Calculated properties

Crystal, Case, Method, Remark, a_iso(²⁷Al) [MHz], ²⁷Al anisotropic hyperfine constant b (A∥ = a + 2b) [MHz]
alpha-Al2O3, "As_Al defect, charge -1, spin 1/2, about C3 symmetry, nucleus: Al with 6 O at 1.85 to 1.99 Å, 4.63 Å from the atom with the most spin, mean of 3 alike", PBEsol on HSE06 geometries, the isotropic part lacks core polarization, 4.62, 0.45
wurtzite AlN, "As_N defect, charge +3, spin 1/2, about C1 symmetry, nucleus: Al with 4 N at 1.86 to 1.91 Å, 4.96 Å from the atom with the most spin", DD-PBE0 on HSE06 geometries, the isotropic part lacks core polarization, 8.54, 2.02